hexagonal PdCoNi [P-6m2, #187] | LDA (VWN) | density of states N(E) averaged over approximately EF ± 0.2 eV: 1.365 states/eV per atom | mean Fermi speed: 2.025 10⁵ m/s | spin polarization ratio near the Fermi energy: -79.12 % | largest single-site spin moment (m_max): 1.911 Bohr magnetons
cubic TaW2Mo [F-43m, #216] | RPBE | density of states N(E) averaged over approximately EF ± 0.2 eV: 0.405 states/eV per atom | mean Fermi speed: 7.878 10⁵ m/s
hexagonal MnS [P63/mmc, #194] | DFT (LDA) (remark: not the ground state) | total magnetic moment per atom: 0.93 μB/atom
Ba2BiNbO6 [P4/mmm] | DFT-PBEsol (remark: doubtful: it includes the strain energy of another functional's geometry) | enthalpy of formation: -2.39 eV/atom
monoclinic Mg2CdHgTe4 [Cm, #8], +1.5% biaxial strain parallel to (001), zero out-of-plane strain | mBJ | computed minimum vertical band gap: 1.698 eV
hexagonal NiFe9 [P-6m2, #187] | DFT-r2SCAN | total magnetic moment per atom: 2.51 μB/atom [lab value: Fe0.9Ni0.1 (alloy, Im-3m): saturation moment per atom = 2.26 μB]
rhombohedral LaTaP2Cl2 [R-3m, #166] | DFT-r2SCAN | average volume per atom: 23.2 Å3/atom
MoReSe4 [Cm] | rev-vdW-DF2 | cell parameter a: 13.23 Å | lattice constant b: 3.255 Å | lattice parameter c: 5.730 Å | crystal density: 8.142 g/cc | mean distance to the closest neighbouring atom: 2.523 Å | conventional unit-cell parameter β: 98.68 °
ReSeTe, 2D sheet | DFT (LDA) (remark: doubtful) | workfunction: 4.28 eV
CuPt-ordered GaAlAs2, +3.6% biaxial strain parallel to (0001), zero out-of-plane strain | SCAN | elastic strain energy: 31.93 meV atom⁻¹ | average in-plane stress (tensile positive): 5.781 GPa
smithsonite (ZnCO3) [R-3c] | DFT-PBEsol | average electron effective mass: 0.64 m_e
trigonal Zn4S3Se [P3m1, #156], +1% uniaxial deformation along [0001] | HSE06@PBE | computed minimum vertical band gap: 2.854 eV